DFT results

With rev-vdW-DF2, we obtain for an ordered monolayer of the phosphonic acid C10H6F17O3P (R-PO(OH)2 → RPO3H* + H*, R = 1H,1H,2H,2H-perfluorodecyl, H* on a surface anion) on bare (1-102) surface of α-Al2O3 (2.05 molecules per nm², 1 per cell) (remark: this kind of calculation missed its lab check) a monolayer thickness (from the uncoated surface's top atom to the molecules', not counting H) of 10.2 Å.